First-principles data

When the aqueous-phase ligand exchange between [WO2(C2H4O2)(OH)2(H2O)] and C2H4O2 yielding [WO2(C2H4O2)2(OH)2] + H2O (ligand, in any protonation state: acetate) is calculated with ωB97M-V/SMD//B3LYP-D4 with 12 explicit outer waters plus a DLPNO-CCSD(T) correction found without them (remark: not checked against measurements, and ωB97M-V/SMD's mean absolute error on binding constants is 1.8 log units), the logarithm of the equilibrium constant (log_10 K) at 25 °C is -0.6.
We ran PBE0-D3(BJ)/SMD//B3LYP-D4 with 12 explicit outer waters on the substitution step from [NbO(OH)4(H2O)]⁻ to [NbOF(OH)3(H2O)]⁻ in water (HF consumed, H2O released) (remark: not checked against measurements, and ωB97M-V/SMD's mean absolute error on binding constants is 1.8 log units) and found that its logarithm of the equilibrium constant (log_10 K) at 25 °C is 5.2.
We ran ωB97M-V/SMD//B3LYP-D4 with 12 explicit outer waters on the aqueous equilibrium [WO3(OH)]⁻ + C3H4O4 ⇌ [WO2(C3H2O4)(OH)(H2O)]⁻ (ligand, in any protonation state: malonate) (remark: not checked against measurements, and ωB97M-V/SMD's mean absolute error on binding constants is 1.8 log units) and found that its logarithm of the equilibrium constant (log_10 K) at 25 °C is 7.1 and its standard reaction Gibbs energy at 25 °C is -40.4 kJ mol⁻¹.
We ran ωB97M-V/C-PCM//B3LYP-D4 with no outer waters on the aqueous equilibrium [Hf(HO2)(OH)3(H2O)2] + H2O2 ⇌ [Hf(HO2)2(OH)2(H2O)2] + H2O (ligand, in any protonation state: peroxide) (remark: not checked against measurements, and ωB97M-V/SMD's mean absolute error on binding constants is 8.1 log units) and found that its logarithm of the equilibrium constant (log_10 K) at 25 °C is -1.7.
When the reaction of [Ti(OH)4(H2O)2] with NH3 in water to give [Ti(NH3)(OH)4] and 2 H2O is calculated with ωB97M-V/SMD//B3LYP-D4 with 12 explicit outer waters plus a DLPNO-CCSD(T) correction found without them (remark: not checked against measurements, and ωB97M-V/SMD's mean absolute error on binding constants is 1.8 log units), the logarithm of the equilibrium constant (log_10 K) at 25 °C is 4.2.
When complex formation in water (C2H2O4 + [Si(C2O4)(OH)4]²⁻ → [Si(C2O4)2(OH)2]²⁻ + 2 H2O) (ligand, in any protonation state: oxalate) is calculated with ωB97M-V/C-PCM//B3LYP-D4 with no outer waters (remark: not checked against measurements, and ωB97M-V/SMD's mean absolute error on binding constants is 8.1 log units), the logarithm of the equilibrium constant (log_10 K) at 25 °C is 21.1.
When the substitution step from [VF5(OH)]⁻ to [VF6]⁻ in water (HF consumed, H2O released) is calculated with DLPNO-CCSD(T)/CBS//B3LYP-D4 plus ωB97M-V/SMD solvation with no outer waters (remark: not checked against measurements, and ωB97M-V/SMD's mean absolute error on binding constants is 8.1 log units; a large T1 diagnostic), the logarithm of the equilibrium constant (log_10 K) at 25 °C is 0.0.
When the substitution step from [NbO(OH)4(H2O)]⁻ to [NbO(C2H3O2)(OH)3(H2O)]⁻ in water (C2H4O2 consumed, H2O released) (ligand, in any protonation state: acetate) is calculated with ωB97M-V/C-PCM//B3LYP-D4 with no outer waters (remark: not checked against measurements, and ωB97M-V/SMD's mean absolute error on binding constants is 8.1 log units), the logarithm of the equilibrium constant (log_10 K) at 25 °C is 5.8.
We ran LC-ωPBE-D3(BJ)/SMD//B3LYP-D4 with no outer waters and a literature proton hydration energy on the reaction [NbOCl(OH)3(H2O)]⁻ + Cl⁻ + H⁺ ⇌ [NbOCl2(OH)2(H2O)]⁻ + H2O in aqueous solution (remark: not checked against measurements, and ωB97M-V/SMD's mean absolute error on binding constants is 8.1 log units) and found that its logarithm of the equilibrium constant (log_10 K) at 25 °C is 9.7.
We ran r2SCAN-D4/SMD//B3LYP-D4 with no outer waters on the substitution step from [Sb(OH)6]⁻ to [SbF(OH)5]⁻ in water (HF consumed, H2O released) (remark: not checked against measurements, and ωB97M-V/SMD's mean absolute error on binding constants is 8.1 log units) and found that its logarithm of the equilibrium constant (log_10 K) at 25 °C is 8.8.
When the reaction of [WO2(OH)2(H2O)2] with C2H5NO2 in water to give [WO2(C2H4NO2)(OH)(H2O)] and 2 H2O (ligand, in any protonation state: acetohydroxamate) is calculated with ωB97M-V/SMD//B3LYP-D4 with 12 explicit outer waters plus a DLPNO-CCSD(T) correction found without them (remark: not checked against measurements, and ωB97M-V/SMD's mean absolute error on binding constants is 1.8 log units), the logarithm of the equilibrium constant (log_10 K) at 25 °C is 7.4.
We ran PBE0-D3(BJ)/SMD//B3LYP-D4 with 12 explicit outer waters on the aqueous-phase ligand exchange between [Ti(OH)4(H2O)2] and H4SiO4 yielding [Ti(H3SiO4)(OH)3(H2O)2] + H2O (ligand, in any protonation state: silicate) (remark: not checked against measurements, and ωB97M-V/SMD's mean absolute error on binding constants is 1.8 log units) and found that its logarithm of the equilibrium constant (log_10 K) at 25 °C is 2.6.
When the ligand substitution [Zr(OH)2(H2O)6]²⁺ + NH2OH ⇄ [Zr(NH2O)(OH)(H2O)5]²⁺ + 2 H2O in aqueous medium (ligand, in any protonation state: hydroxylamine) is calculated with PBE0-D3(BJ)/SMD//B3LYP-D4 with 12 explicit outer waters (remark: not checked against measurements, and ωB97M-V/SMD's mean absolute error on binding constants is 1.8 log units), the logarithm of the equilibrium constant (log_10 K) at 25 °C is 9.0.
We ran PBE0-D3(BJ)/SMD//B3LYP-D4 with no outer waters on [MoO2(OH)2(H2O)](aq) + C6H6O ⇌ [MoO2(C6H5O)(OH)(H2O)2](aq) (ligand, in any protonation state: phenolate) (remark: not checked against measurements, and ωB97M-V/SMD's mean absolute error on binding constants is 8.1 log units) and found that its logarithm of the equilibrium constant (log_10 K) at 25 °C is -3.1.
We ran ωB97M-V/C-PCM//B3LYP-D4 with no outer waters on the reaction of [Ti(OH)4(H2O)2] with NH2OH in water to give [Ti(NH2O)(OH)3(H2O)] and 2 H2O (ligand, in any protonation state: hydroxylamine) (remark: not checked against measurements, and ωB97M-V/SMD's mean absolute error on binding constants is 8.1 log units) and found that its logarithm of the equilibrium constant (log_10 K) at 25 °C is 7.3.
When the reaction of [MoCl(OH)3(H2O)2] with H⁺ and Cl⁻ in water to give [MoOCl2(H2O)3] and H2O is calculated with PBE0-D3(BJ)/SMD//B3LYP-D4 with 12 explicit outer waters (remark: not checked against measurements, and ωB97M-V/SMD's mean absolute error on binding constants is 1.8 log units), the logarithm of the equilibrium constant (log_10 K) at 25 °C is 0.4.
We ran ωB97M-V/SMD//B3LYP-D4 with no outer waters on the reaction of [As(OH)3] with C4H6O6 in water to give [As(C4H4O6)(OH)] and 2 H2O (ligand, in any protonation state: L-tartrate) (remark: not checked against measurements, and ωB97M-V/SMD's mean absolute error on binding constants is 8.1 log units) and found that its logarithm of the equilibrium constant (log_10 K) at 25 °C is 1.5 and its standard reaction Gibbs energy at 25 °C is -8.3 kJ mol⁻¹.
We ran r2SCAN-D4/SMD//B3LYP-D4 with 12 explicit outer waters on complex formation in water (C2H2O4 + [MoO3(C2O4)(H2O)]²⁻ → [MoO2(C2O4)2]²⁻ + 2 H2O) (ligand, in any protonation state: oxalate) (remark: not checked against measurements, and ωB97M-V/SMD's mean absolute error on binding constants is 1.8 log units) and found that its logarithm of the equilibrium constant (log_10 K) at 25 °C is 0.6.
When the aqueous equilibrium [WF5(OH)] + HF ⇌ [WF6(H2O)] is calculated with ωB97M-V/C-PCM//B3LYP-D4 with no outer waters (remark: not checked against measurements, and ωB97M-V/SMD's mean absolute error on binding constants is 8.1 log units), the logarithm of the equilibrium constant (log_10 K) at 25 °C is -5.2.
We ran PBE0-D3(BJ)/SMD//B3LYP-D4 with no outer waters on the substitution step from [VO2(OH)2]⁻ to [VO2F(OH)]⁻ in water (HF consumed, H2O released) (remark: not checked against measurements, and ωB97M-V/SMD's mean absolute error on binding constants is 8.1 log units) and found that its logarithm of the equilibrium constant (log_10 K) at 25 °C is 7.8.
When the aqueous-phase ligand exchange between [Sb(OH)3] and C5H8O2 yielding [Sb(C5H7O2)(OH)2] + H2O (ligand, in any protonation state: acetylacetonate) is calculated with ωB97M-V/SMD//B3LYP-D4 with no outer waters (remark: not checked against measurements, and ωB97M-V/SMD's mean absolute error on binding constants is 8.1 log units), the logarithm of the equilibrium constant (log_10 K) at 25 °C is -3.4 and the standard reaction Gibbs energy at 25 °C is 19.5 kJ mol⁻¹.
We ran ωB97M-V/SMD//B3LYP-D4 with no outer waters on the aqueous equilibrium [AsO2(OH)2]⁻ + C2H2O4 ⇌ [As(C2O4)(OH)4]⁻ (ligand, in any protonation state: oxalate) (remark: not checked against measurements, and ωB97M-V/SMD's mean absolute error on binding constants is 8.1 log units) and found that its logarithm of the equilibrium constant (log_10 K) at 25 °C is 5.5 and its standard reaction Gibbs energy at 25 °C is -31.2 kJ mol⁻¹.